DFT results

[DFT-PBE] Cr3Ni20B6 (Fm-3m): V/N = 9.9 Å^3/atom
[DFT-PBEsol] Bi1 Nb1 Se4 (Cmmm): V/N = 27.5 Å^3/atom